compound  symmetry  case  theory  remark  result
tetragonal BaTiO3  -  zirconium-for-titanium substitution (Zr_Ti)  r2SCAN meta-GGA  the perfect host is probably unstable at 0 K; this charge state isn't settled  distance from the Zr atom to its nearest neighbour, O (charge +1) 2.04 Å; displacement of the Zr atom from the lattice site (charge +1) 0.07 Å
α-TeO2  -  zirconium-for-tellurium substitution (Zr_Te)  HSE06 hybrid DFT  this charge state isn't settled  distance from the Zr atom to its nearest neighbour, O (charge -2) 1.98 Å; displacement of the Zr atom from the lattice site (charge -2) 0.16 Å
wurtzite BeO  -  zirconium-for-beryllium substitution (Zr_Be)  HSE06 hybrid DFT  -  distance from the Zr atom to its nearest neighbour, O (charge -1) 2.03 Å; displacement of the Zr atom from the lattice site (charge -1) 0.51 Å; distance from the Zr atom to its nearest neighbour, O (charge -2) 2.05 Å; displacement of the Zr atom from the lattice site (charge -2) 0.54 Å; distance from the Zr atom to its nearest neighbour, O (charge -4) 2.02 Å; displacement of the Zr atom from the lattice site (charge -4) 0.38 Å
orthorhombic Si2ON2  Cmc21  zirconium-for-silicon substitution (Zr_Si)  HSE06 hybrid DFT  this charge state isn't settled  distance from the Zr atom to its nearest neighbour, O (charge 0) 1.92 Å; displacement of the Zr atom from the lattice site (charge 0) 0.22 Å; distance from the Zr atom to its nearest neighbour, O (charge -2) 1.93 Å; displacement of the Zr atom from the lattice site (charge -2) 0.55 Å; distance from the Zr atom to its nearest neighbour, O (charge -3) 2.03 Å; displacement of the Zr atom from the lattice site (charge -3) 0.49 Å
rutile GeO2  P42/mnm  zirconium-for-germanium substitution (Zr_Ge)  HSE06 hybrid DFT  -  distance from the Zr atom to its nearest neighbour, O (charge 0) 2.03 Å; displacement of the Zr atom from the lattice site (charge 0) 0.01 Å